Computed values

Q: What does r2SCAN meta-GGA give for the sulfur vacancy paired with nitrogen at the sulfur position in 2H-WS2 in P63/mmc, #194 (2H polytype, at the measured lattice, charge -1, C1 symmetry, local vibrational mode: the 3rd highest of 4)?
A: The fraction of the mode's kinetic energy localized on the defect's N atom is 0.94 and the angle between the c axis and the displacement of the defect N atom is 77 deg.

Task: estimate the r2SCAN meta-GGA result for Al on Zr's site next to C on O's site in monoclinic ZrO2 in P21/c (charge +2, at a 3-fold site of O, C1 symmetry, local vibrational mode: the 2nd highest of 2, mainly a stretch of O-C).
Answer: fraction of the mode's kinetic energy localized on the defect's C atom 0.64, fraction of the mode's kinetic energy on one O atom 1.39 Å from the defect C atom 0.27 and fraction of the mode's kinetic energy on one O atom 1.34 Å from the defect C atom 0.06

Q: What does r2SCAN meta-GGA give for interstitial hydrogen paired with zirconium at the lanthanum position in hexagonal La2O3 (charge 0, C1 but nearly Cs symmetry, local vibrational mode: the 2nd highest of 5) (remark: the structure may be metastable in r2SCAN)?
A: The fraction of the mode's kinetic energy localized on the defect's H atom is 0.94 and the angle between the c axis and the displacement of the defect H atom is 87 deg.

Task: estimate the r2SCAN meta-GGA result for interstitial H in tetragonal SrTiO3 in I4/mcm (charge +1, C1 but nearly C2v symmetry, local vibrational mode: the 2nd highest of 2, a bend or wag of H across its bond to O) (remark: the perfect host has unstable modes in r2SCAN).
Answer: fraction of the mode's kinetic energy localized on the defect's H atom 0.97 and angle between the c axis and the displacement of the defect H atom 3 deg